compound, system, theory, remark, In-projected weight of the conduction-band edge [%], Ec(minority spin) − Ec(majority spin) [eV]
"heavily indium-doped ZnSe (F-43m, 1.4×10²¹ dopant atoms/cm³ on 6.25% of the zinc sites)", "non-SOC calculation, ordered array of neutral impurities, host at its undoped r2SCAN lattice constants", r²SCAN, not checked against measurements; its carriers are neither clearly free nor bound, 16, 0.158